DFT results

Task: estimate the PBEsol result for a TiMoN2(10-10) slab (P-3m1, no. 164) (film thickness 9.8 Å).
Answer: average DOS within approximately ±0.2 eV of the Fermi level 0.447 states/eV per atom

Task: estimate the LDA result for iron tetraboride (FeB4) (Pnnm, no. 58).
Answer: average DOS within approximately ±0.2 eV of the Fermi level 0.338 states/eV per atom

Task: estimate the PBEsol result for IrCo2Ga3 (P4/mmm, no. 123).
Answer: average DOS within approximately ±0.2 eV of the Fermi level 0.421 states/eV per atom, spin polarization ratio near the Fermi energy 25.15 % and maximum site-projected spin moment 0.330 Bohr magnetons

Task: estimate the PBE result for the (100) surface of orthorhombic OsB2 (Pmmn) (7.2 Å film).
Answer: average DOS within approximately ±0.2 eV of the Fermi level 0.316 states/eV per atom

Task: estimate the PBEsol result for the (0001) surface of Nb3Te4 (P63/m) (3.6 Å film).
Answer: average DOS within approximately ±0.2 eV of the Fermi level 0.567 states/eV per atom

Task: estimate the r2SCAN result for a VWSi4(010) slab (Cmmm, no. 65) (film thickness 11.7 Å).
Answer: average DOS within approximately ±0.2 eV of the Fermi level 0.540 states/eV per atom

Task: estimate the RPBE result for the (100) surface of AgCoAl (I4mm) (7.2 Å film).
Answer: average DOS within approximately ±0.2 eV of the Fermi level 0.988 states/eV per atom

Q: What does PBEsol give for a L12 HfIr3(111) slab (film thickness 9.1 Å)?
A: The average DOS within approximately ±0.2 eV of the Fermi level is 1.073 states/eV per atom.

Q: What does r2SCAN give for a PdInSn(11-20) slab (P3m1, no. 156) (film thickness 3.4 Å) (remark: doubtful)?
A: The average DOS within approximately ±0.2 eV of the Fermi level is 0.602 states/eV per atom.

Q: What does PBE give for the (100) surface of Co2Si (Pnma) (7.3 Å film)?
A: The average DOS within approximately ±0.2 eV of the Fermi level is 1.119 states/eV per atom, the spin polarization ratio near the Fermi energy is -43.09 % and the maximum site-projected spin moment is 1.480 Bohr magnetons.

Q: What does PBEsol give for a Pd3B(001) slab (Pnma, no. 62) (film thickness 12.1 Å)?
A: The average DOS within approximately ±0.2 eV of the Fermi level is 0.397 states/eV per atom.

Task: estimate the PBE result for a ScZrCu2(110) slab (P4/mmm, no. 123) (film thickness 6.8 Å).
Answer: average DOS within approximately ±0.2 eV of the Fermi level 1.152 states/eV per atom

Q: What does PBEsol give for a Ti5NbN6(100) slab (C2/m, no. 12) (film thickness 12.7 Å)?
A: The average DOS within approximately ±0.2 eV of the Fermi level is 0.412 states/eV per atom.

Task: estimate the PBEsol result for a thin film exposing the (110) face of lanthanum monoselenide (LaSe) (thickness ≈ 8 Å, Lu substituted for the outermost La).
Answer: average DOS within approximately ±0.2 eV of the Fermi level 0.648 states/eV per atom

Task: estimate the PBE result for a η2-AlCu(100) slab (film thickness 18.9 Å).
Answer: average DOS within approximately ±0.2 eV of the Fermi level 0.258 states/eV per atom

Q: What does PBEsol give for the (010) surface of TaNbCS (Imm2) (6.3 Å film)?
A: The average DOS within approximately ±0.2 eV of the Fermi level is 0.595 states/eV per atom.

Task: estimate the LDA result for the (100) surface of tetragonal Fe2As (P4/nmm) (9.2 Å film).
Answer: average DOS within approximately ±0.2 eV of the Fermi level 1.021 states/eV per atom, spin polarization ratio near the Fermi energy -49.28 % and maximum site-projected spin moment 2.655 Bohr magnetons

Q: What does PBE give for a NbNiAl2(100) slab (I-4m2, no. 119) (film thickness 7.5 Å)?
A: The average DOS within approximately ±0.2 eV of the Fermi level is 0.894 states/eV per atom.

Task: estimate the PBE result for the (11-20) surface of thallium (Tl) (P63/mmc, no. 194) (film thickness 5.2 Å) (remark: doubtful).
Answer: average DOS within approximately ±0.2 eV of the Fermi level 0.702 states/eV per atom

Q: What does optB88-vdW give for an Al2Ru(110) slab (Fm-3m, no. 225) (film thickness 10.2 Å)?
A: The average DOS within approximately ±0.2 eV of the Fermi level is 0.449 states/eV per atom.

Q: What does LDA give for the (111) surface of nickel disilicide (NiSi2) (Fm-3m, no. 225) (film thickness 9.3 Å)?
A: The average DOS within approximately ±0.2 eV of the Fermi level is 0.349 states/eV per atom.

Q: What does rev-vdW-DF2 give for 1T-chromium ditelluride?
A: The average DOS within approximately ±0.2 eV of the Fermi level is 0.508 states/eV per atom, the average band velocity magnitude at E_F is 5.193 10⁵ m/s, the spin polarization ratio near the Fermi energy is 48.55 % and the maximum site-projected spin moment is 2.663 Bohr magnetons.

Task: estimate the PBE result for a two-dimensional crystal of NbWS4 (Pmma, no. 51) (2 layers thick).
Answer: average DOS within approximately ±0.2 eV of the Fermi level 0.465 states/eV per atom

Q: What does PBEsol give for a fluorite-type cobalt disilicide(111) slab (Fm-3m, no. 225) (film thickness 15.3 Å)?
A: The average DOS within approximately ±0.2 eV of the Fermi level is 0.470 states/eV per atom.